formula	case	method	remark	result
amorphous InGaZnO<sub>4</sub> generated with a cooling rate of 3 K/ps	O atom (bonded to 3 In; 2.90 Å from the defect) at an O vacancy with one H 2.3 Å away (charge -1; as H on metal; the missing O was bonded to 2 In and 1 Ga; the metals nearest to the vacant site are Ga at 1.4 Å, In at 1.8 Å, In at 2.2 Å, Ga at 3.3 Å and Zn at 3.5 Å)	r²SCAN	not checked against measurements; a learned potential made the glass; metals trap two of the electrons, and in HSE06 such forms are almost never as stable as charge +1; without the cell's charged background, about 0.2 eV higher per unit of positive charge; with the core hole its sign may differ	initial-state O 1s binding energy relative to the average for oxygen in the defect-free film -0.45 eV; defect-induced initial-state shift in the O 1s binding energy of the same atom 0.02 eV
a-In-Ga-O (cation ratio In:Ga = 1:2)	O atom (bonded to 3 Ga; 2.86 Å from the defect) at interstitial H (charge -1; as a hydroxyl; nearest metals Ga at 2.5 Å, Ga at 2.6 Å, In at 2.6 Å, Ga at 2.8 Å and In at 2.8 Å)	r²SCAN	not checked against measurements; a learned potential made the glass; metals trap two of the electrons, and in HSE06 such forms are almost never as stable as charge +1; includes a lasting rearrangement of the glass; without the cell's charged background, about 0.2 eV higher per unit of positive charge; with the core hole its sign may differ	initial-state O 1s binding energy relative to the average for oxygen in the defect-free film 0.08 eV; defect-induced initial-state shift in the O 1s binding energy of the same atom 0.07 eV
amorphous In-Ga oxide (In:Ga = 1:5)	O atom (bonded to 3 Ga; 3.16 Å from the defect) at an O vacancy (charge 0; the missing O was bonded to 3 Ga; nearest metals Ga at 1.5 Å, Ga at 1.6 Å, Ga at 2.3 Å, In at 3.5 Å and Ga at 3.7 Å)	r²SCAN	not checked against measurements; a learned potential made the glass; with the core hole its sign may differ	initial-state O 1s binding energy relative to the average for oxygen in the defect-free film 0.16 eV; defect-induced initial-state shift in the O 1s binding energy of the same atom -0.17 eV
a-In-Ga-O (cation ratio In:Ga = 1:1)	O atom (bonded to 1 In and 2 Ga; 2.73 Å from the defect) at an O vacancy (charge 0; the missing O was bonded to 3 In and 1 Ga; nearest metals In at 1.7 Å, Ga at 1.8 Å, In at 2.2 Å, In at 2.6 Å and Ga at 3.0 Å)	r²SCAN	not checked against measurements; a learned potential made the glass; with the core hole its sign may differ	initial-state O 1s binding energy relative to the average for oxygen in the defect-free film 0.14 eV; defect-induced initial-state shift in the O 1s binding energy of the same atom -0.01 eV
amorphous multicomponent oxide with In, Ga and Zn cations in a mole ratio of 2:3:1	O atom (bonded to 1 In and 2 Ga; 2.49 Å from the defect) at an O vacancy holding one H (charge -1; as H on metal; the missing O was bonded to 2 In and 1 Ga; nearest metals In at 1.6 Å, Ga at 2.4 Å, In at 2.4 Å, Ga at 2.8 Å and Zn at 3.1 Å)	r²SCAN	not checked against measurements; a learned potential made the glass; metals trap two of the electrons, and in HSE06 such forms are almost never as stable as charge +1; without the cell's charged background, about 0.2 eV higher per unit of positive charge; with the core hole its sign may differ	initial-state O 1s binding energy relative to the average for oxygen in the defect-free film 0.05 eV; defect-induced initial-state shift in the O 1s binding energy of the same atom -0.45 eV
a-In-Ga-O (cation ratio In:Ga = 2:1)	O atom (bonded to 1 In and 2 Ga; 2.93 Å from the defect) at an O vacancy holding two H (charge +2; as one H on metal and a hydroxyl; the missing O was bonded to 4 In; nearest metals In at 2.1 Å, In at 2.2 Å, In at 2.5 Å, In at 2.6 Å and Ga at 3.6 Å)	r²SCAN	not checked against measurements; a learned potential made the glass; without the cell's charged background, about 0.2 eV higher per unit of positive charge; with the core hole its sign may differ	initial-state O 1s binding energy relative to the average for oxygen in the defect-free film 0.40 eV; defect-induced initial-state shift in the O 1s binding energy of the same atom 0.27 eV
amorphous multicomponent oxide with In, Ga and Zn cations in a mole ratio of 3:2:1	O atom (bonded to 1 In, 1 Ga and 1 Zn; 2.63 Å from the defect) at an O vacancy holding one H (charge +1; as H on metal; the missing O was bonded to 1 In and 2 Ga; nearest metals Ga at 1.7 Å, Ga at 2.1 Å, In at 2.5 Å, Ga at 3.0 Å and Zn at 3.6 Å)	r²SCAN	not checked against measurements; a learned potential made the glass; without the cell's charged background, about 0.2 eV higher per unit of positive charge; with the core hole its sign may differ	initial-state O 1s binding energy relative to the average for oxygen in the defect-free film -0.37 eV; defect-induced initial-state shift in the O 1s binding energy of the same atom 0.07 eV
a-Ga-Zn-O (cation ratio Ga:Zn = 5:1)	interstitial H (charge +1)	r²SCAN	not checked against measurements; a learned potential made the glass; without the cell's charged background, about 0.2 eV higher per unit of positive charge; with the core hole its sign may differ; some sites include a lasting rearrangement of the glass	site-averaged initial-state chemical shift of the O 1s binding energy (mean for O up to 4 Å from the defect, OH groups excluded, relative to their own defect-free values, 33 defect sites) 0.12 eV; lowest of 33 per-site averages of the initial-state O 1s XPS binding energy shift for non-hydroxyl oxygen within 4 Å of the defect, with respect to the same atoms in its absence -0.13 eV; initial-state O 1s binding energy shift (averaged over non-hydroxyl O within 4 Å of the defect, relative to the same atoms in the defect-free structure, maximum of 33 sites) 0.31 eV
amorphous In-Ga-Zn oxide (In:Ga:Zn = 1:3:6)	O atom (bonded to 1 Ga and 3 Zn; 3.15 Å from the defect) at interstitial H (charge -1; as a hydroxyl; nearest metals Zn at 2.4 Å, Zn at 2.4 Å, Ga at 2.6 Å, In at 2.7 Å and Ga at 3.0 Å)	r²SCAN	not checked against measurements; a learned potential made the glass; metals trap two of the electrons, and in HSE06 such forms are almost never as stable as charge +1; includes a lasting rearrangement of the glass; without the cell's charged background, about 0.2 eV higher per unit of positive charge; with the core hole its sign may differ	initial-state O 1s binding energy relative to the average for oxygen in the defect-free film 0.00 eV; defect-induced initial-state shift in the O 1s binding energy of the same atom -0.27 eV